Calculated properties

With collision-limit rate theory on ωB97M-V//ωB97X-D3(BJ), we obtain for the gas-phase reaction HfH2F2 + H2 → HfH3F + HF (remark: this method missed its lab check on rates; no saddle was found, and the real rate may be far lower) an upper bound on log10(reaction probability per collision) at 100 °C (high-pressure limit) of -31.9, an upper bound on log10(reaction probability per collision) at 200 °C (high-pressure limit) of -25.1, an upper bound on log10(reaction probability per collision) at 300 °C (high-pressure limit) of -20.6 and an upper bound on log10(reaction probability per collision) at 400 °C (high-pressure limit) of -17.6.
Calculations on the elementary step HfF4* → HfF3* + F* on the Si-terminated (210) surface of HfSi (cell with b < c < a) with harmonic transition-state theory on RPBE//rev-vdW-DF2 yield a log10(k_f/s⁻¹) at 200 °C of 8.5, a log10(k_f/s⁻¹) at 300 °C of 9.3, a log10(k_f/s⁻¹) at 400 °C of 10.0, a log10 k_b (s⁻¹ per site, unit coverages) at 300 °C of 9.8 and a log10 of the probability of reaction per surface impingement from the gas at 300 °C of -0.1.
With r²SCAN, we obtain for a Ga atom (bonded to 4 O; 3.74 Å from the defect) at interstitial H (charge -1; as H on metal; nearest metals Zn at 1.7 Å, Zn at 1.7 Å, In at 3.2 Å, In at 3.2 Å and Zn at 3.5 Å) in amorphous indium gallium zinc oxide with an atomic ratio of In:Ga:Zn = 2:1:2 (remark: not checked against measurements; a learned potential made the glass; usually not the lowest form at this charge; without the cell's charged background, about 0.2 eV higher per unit of positive charge; with the core hole its sign may differ) an initial-state Ga 1s core-level shift (CLS) from the mean Ga binding energy in the defect-free film of 0.17 eV and a Ga 1s binding energy shift in the initial-state approximation, relative to the same atom without the defect of 0.04 eV.
With r2SCAN+rVV10 on rescaled rev-vdW-DF2 geometries, we obtain for subsurface interstitial H under the Co/Si-terminated CoSi2(110) surface (the most weakly bound atom of an adsorbed layer of 9.9 H atoms/nm² (8 per cell), with the others left on the surface, most stable site up to 2.15 Å deep) (remark: the same calculation in rev-vdW-DF2 missed its lab check on pure metals; reference state: metastable, as a structure with another adatom moved lies lower) an energy relative to adsorbed H of 1.38 eV.
Calculations on a parallel GaSe bilayer along the AbbA BccB → AbbA CaaC sliding path (compressive normal stress of 1 GPa across the layers, letters run bottom to top, capital letters denote anions) with r2SCAN+rVV10 (remark: not checked against measurements) yield a 2D elastic coefficient C12 for an individual layer of 20.4 N/m.
Calculations on a surface Cu atom (bonded to 9 Cu, and to N of the adsorbate; 0.1 Å above the adsorbate-free surface's top heavy atom; one of 2 alike) beside the adsorbed product of the step NH2* → NH* + H* (earlier: NH2 is adsorbed alone) on clean (111) surface of copper (adsorption density 1.14 nm⁻²) with r2SCAN+rVV10 (remark: the product may have lower forms) yield a shortest Cu–Cu bond length of 2.46 angstrom, a largest bond length d(Cu–Cu) of 2.69 angstrom and a Cu(surface)-N(adsorbate) bond distance of 1.87 angstrom.
With PW6B95-D3(BJ)//ωB97X-D3(BJ), we obtain for the gas-phase protolysis Sc(Me-amd)Cp2 + HI → Sc(Me-amd)CpI + CpH (Me-amd: N,N'-dimethylacetamidinate) (remark: the same calculation in ωB97M-V missed its lab check on activation energies) an activation enthalpy at 298 K relative to the separated reactants on the singlet surface of 25.4 kJ mol⁻¹.
Calculations on a nearest-neighbor F_O–F_O pair in HfO2 (hafnium oxide) (No. 29) (charge -1, spin 1/2, on the O site with 3 Hf at a mean 2.10 Å and the O site with 4 Hf at a mean 2.18 Å, about C1 symmetry, nucleus: Hf with 6 O at 2.07 to 2.42 Å, with the most spin) with PBEsol on HSE06 geometries (remark: hardly checked against measurements for such a metal; this charge is never the stable one; the electron may be partly the host's own; the orbital term is left out, and may be large; the isotropic part lacks core polarization) yield an isotropic hyperfine coupling constant of ¹⁷⁷Hf of 4.20 MHz and a ¹⁷⁷Hf dipolar HFC A_dip (A∥ = A_iso + 2A_dip) of 4.52 MHz.
With HISS, we obtain for Ga on Hf's site next to a vacancy of O in HfZrO4 (Pc) (on the O site with 2 Hf + 1 Zr neighbours at a mean 2.11 Å, net spin 1 μB at charge -2 and 0 μB at charge -3) (remark: it has rearranged away from the named sites; such values missed their lab check) a vertical photoionisation energy for electron release from charge state -3 of 1.50 eV.
Calculations on cyclo[C(CH2)CCHCHCH] adsorbed on Si-terminated PtSi(011) (axes b < a < c) precovered with 15.8 Si per nm² (cell cross-section 1.58 nm^2) with optB88-vdW//rev-vdW-DF2 (remark: the same calculation in rev-vdW-DF2 missed its lab check on clean surfaces; the surface itself rearranges; the search may have missed a lower arrangement of the layer) yield an E_f (vs. CH4(g), H2(g)) of 5.61 eV and a weakening of adsorption relative to the clean surface (positive if weaker) of -0.45 eV.
With r2SCAN ΔSCF on r2SCAN+rVV10 geometries, we obtain for a Mo atom (in F6Mo; bonded to 6 F, and to O of the surface) of reacted MoF6 (turned into F6MoO (with O from the slab, on Ga)) on GaN(0001) with OH (θ = 3/4) and H2O (θ = 1/4) coadsorbed on separate top-layer Ga atoms (adsorption density 0.95 nm⁻²) (remark: not checked against measurements; the slab has an unscreened polarization field; the surface is metastable, as it has a lower form; other products may be lower; less sure, as electrons probably drifted into a level that the hole pulls down; less sure for a transition metal in a compound) a Mo 3d5/2 chemical shift referenced to the molybdenum atom bonded to 6 F in the free MoF6 molecule of -4.36 eV and a final-state component ΔE_final of the Mo 3d5/2 shift from Mo bonded to 6 F in MoF6 gas of -1.95 eV.
With HSE, we obtain for defect complex of an oxygen vacancy and an added fluorine atom near the a-HfO2/a-SiO2 heterointerface (model 2) (0.3 Å from interface 1 on the amorphous HfO2 side) (remark: one site in one model; a lower structure may be missing; not checked against measurements) a fluorine binding energy (positive when bound, relative to the free atom) for E_F at the top of the valence band of amorphous HfO2 of 2.37 eV and a dissociation energy for release of a free F atom, E_F at midgap of a-HfO2 of 5.15 eV.
Calculations on the band of the O-H stretch of OH bonded to Sn (one mode per cell) at the reacting site after the step Sn-O-H* + HfCl4 → Sn-O-HfCl3* + HCl (earlier: SnCl4 binds at O-H and loses Cl as HCl, then H2O replaces the grafted group's Cl with OH, releasing HCl (three times)) on α-cristobalite SiO2(101) surface with 4.9 single silanol groups per nm² (supercell cross-section 1.6 nm²) with r2SCAN+rVV10 (remark: the product may have lower forms) yield a bond length averaged over the stretching bonds of 0.963 angstrom and a bond-projected interatomic force constant in Cartesian coordinates of 49.9 eV/Å².
Calculations on Al(N(CH3)2)3 adsorbed on Al-terminated RuAl(100) precovered with 1.9 (EtCp) per nm² (cell cross-section 1.61 nm^2) with RPBE//rev-vdW-DF2 (remark: the same calculation in rev-vdW-DF2 missed its lab check on clean surfaces; the layer rearranges into a higher form than its reference, and a lower one may exist; the layer has a lower arrangement that the search missed; the search may have missed a lower arrangement of the layer) yield an adsorption energy E_ads (negative = bound) of 0.86 eV and a weakening of adsorption relative to the clean surface (positive if weaker) of 2.01 eV.
Calculations on Ar at the coincidence interface of Mo(110) with Al-terminated α-Al2O3(0001) (one solute atom per 0.77 nm², matched at 11:4 surface cells, rotated by 7.1°, Al2O3 strained by 2.4% and -3.9%) with GGA-PBEsol (remark: not checked against measurements; an idealized interface, with no sites tried inside the Al2O3; the cell's two interfaces act on each other across the thin layer; a lower, rearranged form isn't counted) yield a lowest segregation energy, referenced to a substitutional site in bulk Mo (negative values favour segregation) of -3.56 eV.
With a mean-field microkinetic model on optB88-vdW//rev-vdW-DF2 (worse than guessing on published processes), we obtain for thermally driven ALD of iridium on the (100) face of Ir from successive pulses of Ir(C5H7O2)(CO)2, O2 and H2 (doses: 10 Pa for 2 s then 100 Pa for 10 s then 100 Pa for 10 s, with 5 s purges, acac: acetylacetonate) (remark: this model missed its lab check; the model has no sink for the precursor's carbon, so any that stays limits growth; self-limited growth) a net Ir atom uptake per ALD cycle at 100 °C of 1.7 atoms/nm², a net Ir atom uptake per ALD cycle at 200 °C of 2.7 atoms/nm² and a net Ir atom uptake per ALD cycle at 300 °C of 2.6 atoms/nm².